Simulation summary

rev-vdW-DF2 predicts that atomic O adsorbed on Ru(0001) precovered with 1.9 chd per nm² (1.59 nm² cell, chd: 1,3-cyclohexadiene) (remark: this method missed its lab check on clean surfaces; the clean surface's cell may differ in width) has a change in adsorbate binding energy from the clean surface (positive = weakened, negative = strengthened) of -0.11 eV.
optB88-vdW//rev-vdW-DF2 predicts that MoOF4 adsorbed on Mo(110) already carrying 23.2 B adatoms per square nanometre (slab cell with a surface area of 1.12 nm²) (remark: the same calculation in rev-vdW-DF2 missed its lab check on clean surfaces; it may split as it lands; it binds differently on the clean surface) has a change in adsorbate binding energy from the clean surface (positive = weakened, negative = strengthened) of 3.14 eV.
optB88-vdW//rev-vdW-DF2 gives HCO adsorbed on Rh(111) precovered with 9.9 CO per nm² (1.01 nm² cell) (remark: the same calculation in rev-vdW-DF2 missed its lab check on clean surfaces; an adsorbed state may be short-lived) a change in adsorbate binding energy from the clean surface (positive = weakened, negative = strengthened) of 0.36 eV.
optB88-vdW//rev-vdW-DF2 gives SiH3SiHSiH3 on the CH2CHCH2-modified CoSi2(111) slab (silicon termination, initial CH2CHCH2 surface density 6.3 per nm²) (slab cell with a surface area of 1.12 nm²) (remark: the same calculation in rev-vdW-DF2 missed its lab check on clean surfaces; the surface itself rearranges; an adsorbed state may be short-lived; a bond is so stretched that an adsorbate may be little more than its pieces; the search may have missed a lower arrangement of the layer; it binds differently on the clean surface) a change in adsorbate binding energy from the clean surface (positive = weakened, negative = strengthened) of 2.19 eV.
rev-vdW-DF2 gives Ni(iPr-amd)2 adsorbed on Al/Ni-terminated NiAl(110) precovered with 0.6 iPr-amd per nm² (1.64 nm² cell, iPr-amd: N,N'-diisopropylacetamidinate) (remark: this method missed its lab check on clean surfaces; it binds differently on the clean surface) a change in adsorbate binding energy from the clean surface (positive = weakened, negative = strengthened) of 0.98 eV.
optB88-vdW//rev-vdW-DF2 predicts that oxygen adatom on oxygen-precovered iridium (111) (5.0 × 10¹⁴ preadsorbed atoms/cm²) (slab cell with a surface area of 1.61 nm²) (remark: the same calculation in rev-vdW-DF2 missed its lab check on clean surfaces; the clean surface's cell may differ in width) has a change in adsorbate binding energy from the clean surface (positive = weakened, negative = strengthened) of 0.33 eV.